## Ba2Ca2As2O in I4/mmm, holes
HSE06 + SOC results
largest ratio of power factor to scattering time at 900 K with a thermopower of at least 100 μV/K in magnitude: 20 ×10¹⁰ W/(m K² s)

## RhSb$_{3}$ in #204, p-type carriers
HSE06 + SOC results
largest ratio of power factor to scattering time at room temperature with a thermopower of at least 100 μV/K in magnitude: 0.60 ×10¹⁰ W/(m K² s)
largest ratio of power factor to scattering time at 600 K with a thermopower of at least 100 μV/K in magnitude: 2.1 ×10¹⁰ W/(m K² s)
largest ratio of power factor to scattering time at 900 K with a thermopower of at least 100 μV/K in magnitude: 4.2 ×10¹⁰ W/(m K² s)

## Ba1 O6 Si2 Sn1 in Cmcm, hole transport
r2SCAN + SOC results
remark: The holes are so heavy that they may hop rather than move in bands, which the calculation assumes
peak thermoelectric power factor per relaxation time at room temperature: 13 ×10¹⁰ W/(m K² s)
peak thermoelectric power factor per relaxation time at 600 K: 22 ×10¹⁰ W/(m K² s)
peak thermoelectric power factor per relaxation time at 900 K: 25 ×10¹⁰ W/(m K² s)

## Na$_{2}$PtH$_{4}$ in #139, p-type carriers
HSE06 + SOC results
peak thermoelectric power factor per relaxation time at room temperature: 14 ×10¹⁰ W/(m K² s)
peak thermoelectric power factor per relaxation time at 600 K: 21 ×10¹⁰ W/(m K² s)
peak thermoelectric power factor per relaxation time at 900 K: 20 ×10¹⁰ W/(m K² s)

## 2H-PbI$_{2}$, p-type carriers
HSE06 + SOC results
peak thermoelectric power factor per relaxation time at room temperature: 16 ×10¹⁰ W/(m K² s)
peak thermoelectric power factor per relaxation time at 600 K: 43 ×10¹⁰ W/(m K² s)
peak thermoelectric power factor per relaxation time at 900 K: 63 ×10¹⁰ W/(m K² s)

## ordered BaZr$_{0.5}$Ti$_{0.5}$O$_{3}$ in #225, p-type carriers
r2SCAN + SOC results
peak thermoelectric power factor per relaxation time at room temperature: 36 ×10¹⁰ W/(m K² s)
peak thermoelectric power factor per relaxation time at 600 K: 67 ×10¹⁰ W/(m K² s)
peak thermoelectric power factor per relaxation time at 900 K: 83 ×10¹⁰ W/(m K² s)

## α-BeI2 in Ibam, electrons
r2SCAN + SOC results
peak thermoelectric power factor per relaxation time at room temperature: 6.6 ×10¹⁰ W/(m K² s)
peak thermoelectric power factor per relaxation time at 600 K: 17 ×10¹⁰ W/(m K² s)
peak thermoelectric power factor per relaxation time at 900 K: 33 ×10¹⁰ W/(m K² s)

## BiInSeS$_{2}$ in #11, n-type carriers
HSE06 + SOC results
peak thermoelectric power factor per relaxation time at room temperature: 3.7 ×10¹⁰ W/(m K² s)
peak thermoelectric power factor per relaxation time at 600 K: 10 ×10¹⁰ W/(m K² s)
peak thermoelectric power factor per relaxation time at 900 K: 15 ×10¹⁰ W/(m K² s)